Crystal, Space group, Functional, Result, experiment
Hg2AsCl2, No. 12, r2SCAN+rVV10, chlorine 3p occupation number per atom 5.7; centroid of the occupied Cl 3p PDOS (E_VBM = 0) -1.84 eV, -
double perovskite Sr2FeIrO6, No. 12, r2SCAN meta-GGA, site-averaged Fe spin moment (incl. induced contributions) 6.97 μ_B, -
CaSn2Te3, P-3m1, r2SCAN+rVV10, valence-band separation Ev1 − Ev2 1.34 eV, -
TeSe, P212121, r2SCAN+rVV10 shifted to the HSE06 gap, RI (long-wavelength limit) 3.21; electronic dielectric constant 10.3; refractive index at 589 nm 4.05; long-wavelength Δn 0.421; birefringence at a wavelength of 589 nm 1.895; photon energy at which the direct absorption coefficient reaches 1 μm⁻¹ 1.56 eV, "TeSe (phase not stated): refractive index = 2.8 (film, at 550 nm)"